Crystal & Symmetry & System & Theory & Electronic density of states near the Fermi level (within about 0.4 eV) [states/eV per atom] \\
\hline
SrRu$_2$IrGa$_4$ & R$\bar{3}$m & neutral Sr-site vacancy, 32-atom host supercell & r²SCAN & 0.524 \\
Ta3VCr7Al & P3m1 & neutral Cr vacancy (site 2 of 3), 36-atom cell & r²SCAN & 0.851 \\
TaWCr$_2$ & P4/mmm & Hf incorporated on the Ta sublattice, with 12.5% hafnium & r²SCAN & 0.651 \\
TaIr$_5$ & Cmmm & neutral Ir-site vacancy (site 2 of 3), 36-atom host supercell & HSE & 0.500 \\
CaYAuGe & F$\bar{4}$3m & Ga incorporated on the Ge sublattice, sublattice concentration 1/8 & optB88-vdW & 0.330 \\
TiS (titanium(II) sulfide) & P6$_3$/mmc & Bi incorporated on the Ti sublattice, sublattice concentration 1/18 & r2SCAN+SOC & 0.665 \\
Cd$_2$InVAs$_4$ & I$\bar{4}$ & Mo incorporated on the vanadium sublattice, sublattice concentration 1/4 & HSE & 0.178 \\
Nb$_2$IrCo$_3$ & P6$_3$/mmc & - & DFT-LDA & 1.315 \\